Simulation summary

According to r²SCAN+rVV10, GaN(10-10), with one OH on each top Ga and one H on each top N, after adsorbing 4.1 HF per nm² (0.99 nm² cell) (remark: a rebuilt layer, which a real surface needn't reach; from a provisional projection) has an average ICOHP of the intact N–Ga back bonds before surface modification (lifted surface N bonded to 1 added H) of -5.51 eV and an average ICOHP of the intact N–Ga back bonds after modification for a lifted surface N atom bonded to 1 added H of -5.24 eV.